First-principles data

Calculations on the Zr_Y-Va_O associate in cubic Y₂O₃ (Ia-3, no. 206) (-1 charge state, on the yttrium site with 6 oxygen neighbors between 2.25 and 2.33 Å) with r2SCAN (remark: such values missed their lab check, which had only other elements; the ground state's spin is unsure) yield an initial-state Y 3d core-level binding energy shift relative to the pristine crystal for an atom 2.8 Å from the defect center of -0.14 eV, an initial-state Y 3d core-level binding energy shift relative to the pristine crystal for an atom 2.9 Å from the defect center of -0.10 eV, an initial-state Y 3d core-level binding energy shift relative to the pristine crystal for an atom 3.2 Å from the defect center of -0.17 eV, an initial-state Y 3d core-level binding energy shift relative to the pristine crystal for an atom 3.5 Å from the defect center of -0.14 eV, an Y 3d binding energy shift from the defect-free crystal in the initial-state approximation, for one atom 3.9 Å from the defect centre (lower value of 2 site types at this distance) of -0.29 eV and an initial-state Y 3d core-level binding energy shift relative to the pristine crystal for an atom 3.9 Å from the defect center (higher value of 2 inequivalent site types at that distance) of -0.12 eV.